{"formula": "InP, doped with 10^17.05 cm⁻³ Mg, grown at 800 °C with anion share 0.7 and 10^−4 bar of hydrogen, annealed at 600 °C", "xc": "HSE (33% exact exchange) defect and phase energies in mass action", "supersaturation of the dopant [eV]": -0.499}
{"formula": "CuGaSe2 with 10^19.6 beryllium dopant atoms per cubic centimetre, synthesized at 950 °C with the anion share set to 1 and the copper share to 1", "xc": "VASP (PBEsol)", "supersaturation of the dopant [eV]": -0.345}
{"formula": "CuScO2, doped with 10^19.6 cm⁻³ Mg, grown at 600 °C with anion share 0.6 and copper share 1", "xc": "HSE06 defect energies in mass-action equilibrium", "supersaturation of the dopant [eV]": 0.251}
{"formula": "450 °C-annealed ZnTe with a MgTe content of 3% and lithium doping of 10^18.3 cm⁻³ (growth conditions: 500 °C, anion share 0.55, 10^0 bar hydrogen)", "xc": "Our DFT code (r²SCAN)", "supersaturation of the dopant [eV]": -0.236}
{"formula": "germanium-doped GaAs with a dopant concentration of 10^17.85 cm⁻³, annealed at 350 °C after growth at 1000 °C, an anion share of 0 and a hydrogen partial pressure of 10^−3.5 bar", "xc": "HSE (33% exact exchange) defect and phase energies in mass action", "supersaturation of the dopant [eV]": -0.993}
{"formula": "45% CuGaSe2-alloyed CuGaS2:Zn (N_Zn = 10^16 cm⁻³, T_growth = 950 °C, anion share = 1, Cu share = 1)", "xc": "VASP (PBEsol with hybrid band edges)", "supersaturation of the dopant [eV]": -1.41}
{"formula": "CuGaS2 with 10^20.08 beryllium dopant atoms per cubic centimetre, synthesized at 950 °C with the anion share set to 1 and the copper share to 1", "xc": "Our DFT code (r²SCAN)", "supersaturation of the dopant [eV]": -0.303}
{"formula": "carbon-doped GaP with a dopant concentration of 10^18.1 cm⁻³, annealed at 500 °C after growth at 1000 °C, an anion share of 0 and a hydrogen pressure of 10^−2 bar", "xc": "HSE (33% exact exchange) defect and phase energies in mass action", "supersaturation of the dopant [eV]": 0.915}
{"formula": "ZnTe doped to 10^19.38 cm⁻³ with phosphorus and grown at 1000 °C with the anion chemical potential a fraction 0.2 of the way from the anion-poor to the anion-rich limit", "xc": "HSE (33% exact exchange) defect and phase energies in mass action", "supersaturation of the dopant [eV]": -0.163}
{"formula": "40% CuAlS2-alloyed CuGaS2:Zn (N_Zn = 10^16 cm⁻³, T_growth = 950 °C, anion share = 1, Cu share = 1)", "xc": "VASP (PBEsol)", "supersaturation of the dopant [eV]": -1.31}
{"formula": "GaSe, doped with 10^17.5 cm⁻³ Cd, grown at 600 °C with anion share 1", "xc": "HSE06 defect and phase energies in mass action", "supersaturation of the dopant [eV]": 0.523}
{"formula": "zinc-doped InP with a dopant concentration of 10^18.3 cm⁻³, annealed at 475 °C after growth at 475 °C, an anion share of 0.33 and a hydrogen partial pressure of 10^−1 bar", "xc": "HSE (33% exact exchange) defect and phase energies in mass action", "supersaturation of the dopant [eV]": 0.0163}